Computed values

C12N8S2 in No. 58 by r²SCAN+D4 -> heat of formation 0.44 eV per atom
TiV2S4 in Pmna by r2SCAN -> heat of formation -1.41 eV per atom
zirconium titanate in No. 181 by PBE -> heat of formation -3.10 eV per atom [observed: ZrTiO4 (Pbcn): formation enthalpy -2024.1 kJ/mol (298 K)]
Cr3Ta3BP2 in No. 189 by r2SCAN -> heat of formation -0.62 eV per atom